First-principles data

(010) surface of fluorinated β-Ga2O3, 11.6 F atoms/nm², reaction GaI2* + F* + SiI4(g) → GaI3* + SiFI3(g) at a top Ga atom (originally bonded to 3 F and 2 O), periodic surface cell, 1.37 nm² in area
functional: RPBE//r²SCAN+rVV10
remark: not checked against measurements; a state may be metastable; the surface is metastable, as it has a lower form
ligand-uptake reaction energy: -1.42 eV

5-coordinate surface site on α-AlF3(01-12), reaction Al(acac)2* + F* + Hacac(g) → Al(acac)3* + HF(g) at a top Al atom (originally bonded to 5 F), periodic surface cell, 1.92 nm² in area
functional: ωB97M-V//r²SCAN+rVV10
remark: not checked against measurements; a state may be metastable
ligand-uptake reaction energy: 1.37 eV

pristine amorphous HfO2 surface, reaction Hf(tfac)3* + Htfac(g) → Hf(tfac)4* + H* (on O) (tfac = trifluoroacetylacetonate) at a top Hf atom (originally bonded to 5 O), periodic surface cell, 1.19 nm² in area
functional: r²SCAN+rVV10
remark: not checked against measurements; a state may be metastable; crowded by its periodic images; one patch of a glass that a learned potential made
ligand-uptake reaction energy: -0.69 eV

amorphous-state ZrF4, reaction Zr* + F* + Hhfac(g) → Zr(hfac)* + HF(g) at a top Zr atom (originally bonded to 6 F), periodic surface cell, 1.39 nm² in area
functional: HSE06-D3(BJ)//r²SCAN+rVV10
remark: not checked against measurements; one site of one small amorphous model
ligand-uptake reaction energy: -0.26 eV

fluorinated α-Al2O3(0001), with 10.2 F per nm², reaction Al(hfac)* + F* + Hhfac(g) → Al(hfac)2* + HF(g) at a top Al atom (originally bonded to 3 F and 3 O), in a rebuilt form of the surface, 1.37 nm² cell
functional: RPBE//r²SCAN+rVV10
remark: not checked against measurements; a state may be metastable; the starting site has a lower form; the surface has many rebuilt forms, and lower ones may exist
ligand-uptake reaction energy: 1.12 eV

InF3(01-12), reaction In* + F* + SiCl4(g) → InCl* + SiFCl3(g) at a top In atom (originally bonded to 6 F), 1.17 nm² cell
functional: ωB97M-V//r²SCAN+rVV10
remark: not checked against measurements
ligand-uptake reaction energy: -0.85 eV

(100) surface of HfF4 with one extra HfF4 unit, reaction Hf(PMe3)* + PMe3(g) → Hf(PMe3)2* at the added Hf atom (originally bonded to 6 F), periodic surface cell, 1.52 nm² in area
functional: ωB97M-V//r²SCAN+rVV10
remark: not checked against measurements; a state may be metastable
ligand-uptake reaction energy: -1.18 eV

(111) surface of iridium with one adatom, reaction Ir(acac)* + Hacac(g) → Ir(acac)2* + 0.5 H2(g) at the added Ir atom (originally bonded to 3 Ir), periodic surface cell, 1.59 nm² in area
functional: r²SCAN+rVV10
remark: not checked against measurements
ligand-uptake reaction energy: -1.48 eV

(01-12) surface of GaF3 with one extra GaF3 unit, reaction Ga(CH3)2* + F* + Al(CH3)3(g) → Ga(CH3)3* + AlF(CH3)2(g) at the added Ga atom (originally bonded to 6 F), periodic surface cell, 2.01 nm² in area
functional: r²SCAN+rVV10
remark: not checked against measurements; a state may be metastable
ligand-uptake reaction energy: -0.14 eV

bare anatase TiO2(101) surface, reaction Ti(hfac)* + Hhfac(g) → Ti(hfac)2* + H* (on O) at a top Ti atom (originally bonded to 5 O), periodic surface cell, 1.55 nm² in area
functional: ωB97M-V//r²SCAN+rVV10
remark: not checked against measurements; a state may be metastable; crowded by its periodic images
ligand-uptake reaction energy: -0.45 eV

HfO2(-111) (monoclinic phase, bare surface), reaction Hf(CF3COO)* + CF3COOH(g) → Hf(CF3COO)2* + H* (on O) at a top Hf atom (originally bonded to 6 O), periodic surface cell, 1.31 nm² in area
functional: rev-vdW-DF2//r²SCAN+rVV10
remark: not checked against measurements; a state may be metastable
ligand-uptake reaction energy: -1.68 eV

HfF4(100), reaction Hf* + pyridine(g) → Hf(py)* (py = pyridine) at a top Hf atom (originally bonded to 6 F), 1.52 nm² cell
functional: r²SCAN+rVV10
remark: not checked against measurements
ligand-uptake reaction energy: -1.93 eV

bare rutile SnO2(110), reaction Sn* + Htfac(g) → Sn(tfac)* + H* (on O) (tfac = trifluoroacetylacetonate) at a top Sn atom (originally bonded to 5 O), 1.29 nm² cell
functional: RPBE//r²SCAN+rVV10
remark: not checked against measurements; sensitive to the slab's thickness
ligand-uptake reaction energy: -0.94 eV

MgF2(110) facet, reaction Mg* + F* + HNMe2(g) → Mg(NMe2)* + HF(g) at a top Mg atom (originally bonded to 5 F), periodic surface cell, 1.58 nm² in area
functional: r²SCAN+rVV10
remark: not checked against measurements
ligand-uptake reaction energy: 2.50 eV

NiCl2(10-14) facet, reaction Ni* + Cl* + CH3COOH(g) → Ni(CH3COO)* + HCl(g) at a top Ni atom (originally bonded to 5 Cl), periodic surface cell, 1.44 nm² in area
functional: RPBE//r²SCAN+rVV10
remark: not checked against measurements
ligand-uptake reaction energy: 0.63 eV

CaF2(111) facet, reaction Ca* + F* + SiBr4(g) → CaBr* + SiFBr3(g) at a top Ca atom (originally bonded to 7 F), periodic surface cell, 1.52 nm² in area
functional: RPBE//r²SCAN+rVV10
remark: not checked against measurements
ligand-uptake reaction energy: -0.46 eV

fluorinated (-111) facet of m-ZrO2 carrying 18.0 F per square nanometre, reaction Zr* + NH3(g) → Zr(NH3)* at a top Zr atom (originally bonded to already come out onto the surface, 6.4 Å from its site, and has 6 F), rebuilt surface, 1.33 nm² simulation cell
functional: rev-vdW-DF2//r²SCAN+rVV10
remark: not checked against measurements; includes a rearrangement of the surface; the surface has many rebuilt forms, and lower ones may exist; the surface is metastable, as it has a lower form
ligand-uptake reaction energy: -1.05 eV

amorphous-state AlOF, reaction Al* + F* + SiCl4(g) → AlCl* + SiFCl3(g) at a top Al atom (originally bonded to 4 F and 2 O), rebuilt surface, 1.39 nm² simulation cell
functional: ωB97M-V//r²SCAN+rVV10
remark: not checked against measurements; one site of one small amorphous model
ligand-uptake reaction energy: -0.34 eV

(10-14) surface of CoCl2 with one extra CoCl2 unit, reaction Co(py)* + pyridine(g) → Co(py)2* (py = pyridine) at the added Co atom (originally bonded to 4 Cl), periodic surface cell, 1.49 nm² in area
functional: ωB97M-V//r²SCAN+rVV10
remark: not checked against measurements
ligand-uptake reaction energy: -0.84 eV

ScF3(100) at its fivefold site, reaction Sc(HCOO)2* + F* + HCOOH(g) → Sc(HCOO)3* + HF(g) at a top Sc atom (originally bonded to 5 F), 1.62 nm² cell
functional: ωB97M-V//r²SCAN+rVV10
remark: not checked against measurements; a state may be metastable
ligand-uptake reaction energy: 0.09 eV

fluorinated wurtzite ZnO(10-10), with 11.9 F per nm², reaction Zn* + F* + iPrOH(g) → Zn(OiPr)* + HF(g) at a top Zn atom (originally bonded to 4 F and 1 O), 1.34 nm² cell
functional: r²SCAN+rVV10
remark: not checked against measurements; the surface is metastable, as it has a lower form
ligand-uptake reaction energy: -0.30 eV

LaCl3(10-10) facet, reaction La* + CO(g) → La(CO)* at a top La atom (originally bonded to 8 Cl), periodic surface cell, 1.96 nm² in area
functional: r²SCAN+rVV10
remark: not checked against measurements
ligand-uptake reaction energy: -0.51 eV

ZnF2(110) facet, reaction Zn* + PMe3(g) → Zn(PMe3)* at a top Zn atom (originally bonded to 5 F), periodic surface cell, 1.65 nm² in area
functional: RPBE//r²SCAN+rVV10
remark: not checked against measurements
ligand-uptake reaction energy: -0.79 eV